Simulation summary

Ru7Co (space group R-3m)
functional: PBEsol
cell volume per atom: 13.4 Å³ per atom

AlMo (space group R-3m, #166)
functional: r2SCAN
cell volume per atom: 15.5 Å³ per atom

Zr₂Rh₄NiPd (space group Cmmm, #65)
functional: PBEsol
cell volume per atom: 14.7 Å³ per atom

NbCoCu₄ (space group F-43m, #216)
functional: SevenNet-l3i5 (machine-learned potential)
cell volume per atom: 12.7 Å³ per atom

Ti5Al4 (space group P63/mcm)
functional: PBEsol
cell volume per atom: 15.9 Å³ per atom

Pd₂Te₃ (space group R-3m, #166)
functional: rev-vdW-DF2
cell volume per atom: 23.8 Å³ per atom

NbPt₂S₄Se₂ (space group C2/m, #12), at 6 GPa
functional: rev-vdW-DF2
cell volume per atom: 18.2 Å³ per atom

Ba₃Al₂O₆ (space group I4/mmm, #139)
functional: PBEsol
cell volume per atom: 14.5 Å³ per atom